Computed values

ZrHf2Se6 [No. 148], neutral vacancy on the Hf sublattice, 36-atom cell, from the pure elements
functional: PBE+D3(BJ)
defect formation enthalpy ΔHf: 6.99 eV

SiGe3C4 [No. 215], Bi substitutional on Si, 1 in 4
functional: r2SCAN
unit cell dimension a: 4.584 angstrom
average bond length at the dopant site (4 nearest neighbors): 2.266 angstrom
per-atom volume change ΔV/V0: 4.622 %

InTaScC [No. 187], neutral vacancy on the Sc sublattice, 32-atom cell, from the pure elements
functional: PBE
remark: doubtful: it includes the strain energy of another functional's geometry
defect formation enthalpy ΔHf: 4.16 eV

GaIn2P3(11-20) surface [No. 156], 4.1 Å film
functional: PBE0@PBE
ionization energy: 6.22 eV

AuLiI4 [No. 14], 2D sheet, 2 layers
functional: MACE-MPA-0+D3(BJ) (machine-learned potential)
cleavage energy Ecl: 0.28 J/m²

Au4Mn(110) surface [No. 87], 13.6 Å film
functional: PBEsol
workfunction: 4.99 eV

SnGeO4 [No. 109]
functional: SevenNet-l3i5 (machine-learned potential)
mean atomic volume: 11.2 Å^3/atom

Pb2K [No. 227], neutral vacancy on the K sublattice, 24-atom cell, K-rich
functional: SCAN
remark: doubtful: it includes the strain energy of another functional's geometry
defect formation enthalpy ΔHf: 1.94 eV

TiAgAl2 [P4/mmm]
functional: PBEsol
minimum optical phonon frequency ω_min at the Γ point (imaginary modes negative): 97.74 1/cm

Sn3Ge4SiC2 [No. 8]
functional: PBE
electronic DOS in a window of about ±0.4 eV centered on the Fermi energy: 0.097 states/eV per atom
mixing energy relative to Sn3Ge4Si3 and Sn3Ge4C3 in the Cm structure: 24.01 meV/atom

ScCoSn [Fmmm]
functional: PBE
total magnetic moment per atom: 0.05 μB per atom

Li4H8O4I2BrCl [No. 6]
functional: MACE-MPA-0 (machine-learned potential)
mean atomic volume: 14.7 Å^3/atom

BiNaTe2 [No. 166]
functional: r2SCAN
remark: doubtful: it includes the strain energy of another functional's geometry
ΔHf: -0.65 eV atom⁻¹

NbTaC2 [No. 166], neutral O interstitial, 28-atom cell
functional: PBE
electronic DOS in a window of about ±0.4 eV centered on the Fermi energy: 0.317 states/eV per atom

NbTaLu6O14 [No. 12]
functional: HSE06@PBE
computed energy gap: 5.05 eV

MoTiSi4(110) surface [No. 22], 4.1 Å film
functional: PBE
average nearest-neighbour interatomic distance: 2.442 angstrom
distance between the top and bottom atomic planes of the slab: 3.406 angstrom
shortest interatomic distance: 2.393 angstrom

BaTa3O6 [Cm], neutral O vacancy, 30-atom cell
functional: PBEsol
electronic DOS in a window of about ±0.4 eV centered on the Fermi energy: 0.386 states/eV per atom

Na4Cl3Br [Immm], Mg substituting for Na (site 1 of 3), under -0.75% of biaxial strain in the (100) plane, 6.25% Mg
functional: PBE
unit cell dimension a: 5.738 angstrom
b: 5.886 angstrom
lattice constant c: 11.45 angstrom
average bond length at the dopant site (6 nearest neighbors): 2.694 angstrom
per-atom volume change ΔV/V0: 0.892 %

ZnMg3O4(110) surface [No. 123], 8.5 Å film
functional: PBE
conduction band minimum below the vacuum level: 2.45 eV

wurtzite GaSb, Ge substitutional on Ga, 25% Ge
functional: r2SCAN
unit cell dimension a: 4.413 angstrom
lattice constant c: 7.001 angstrom
average bond length at the dopant site (4 nearest neighbors): 2.676 angstrom
per-atom volume change ΔV/V0: 2.282 %

B20 NiSi(001) surface [No. 198], 9.0 Å film
functional: PET-OMAD-S (machine-learned potential)
surface formation energy: 0.98 J/m²

FeCoB2 [Pmn21], (100) surface, 7.5 Å film
functional: PBEsol
average nearest-neighbour interatomic distance: 1.925 angstrom
distance between the top and bottom atomic planes of the slab: 5.903 angstrom
shortest interatomic distance: 1.789 angstrom

zinc-blende SiGe [F-43m]
functional: GFN1-xTB (tight binding)
θD^el: 382.4 K

Al4GaP5(100) surface [No. 44], 7.7 Å film
functional: PBEsol
average nearest-neighbour interatomic distance: 2.333 angstrom
distance between the top and bottom atomic planes of the slab: 6.208 angstrom
shortest interatomic distance: 2.319 angstrom

MgSiO3 [No. 155], neutral vacancy on the Mg sublattice, 40-atom cell, from the pure elements
functional: AM05
remark: doubtful: it includes the strain energy of another functional's geometry
defect formation enthalpy ΔHf: 7.91 eV

Pb2Cu4Zr3 [No. 189]
functional: PBEsol
unit cell dimension a: 6.641 angstrom
lattice constant c: 4.212 angstrom
density: 9.726 g/cc
average nearest-neighbour interatomic distance: 2.579 angstrom
avg. distance from Cu to its 6 NNs: 2.575 angstrom

PdFeMnSi, (110)-oriented film, about 8 Å thick, with Co for the outermost Fe
functional: r2SCAN
total magnetic moment per atom: 1.35 μB per atom

PtIrSi2, (100)-oriented film, about 7 Å thick (on the ordered crystal's own axes), with Ru for the outermost Ir
functional: HSE06
remark: doubtful: this k-mesh is coarse for a metal
workfunction: 4.91 eV

TaRhCo2 [P4/mmm]
functional: PBEsol
unit cell dimension a: 3.703 angstrom
lattice constant c: 3.645 angstrom

Fe2Co2PdPtNi2 [R3m]
functional: PBE
mean atomic volume: 12.6 Å^3/atom

Al2Ru4NbTi(11-20) surface [No. 166], 8.6 Å film
functional: r2SCAN
electronic DOS in a window of about ±0.2 eV centered on the Fermi energy: 0.510 states/eV per atom

beta-ZrSi [No. 63], neutral O interstitial, 24-atom cell, Zr-rich
functional: PBE
defect formation enthalpy ΔHf: -2.00 eV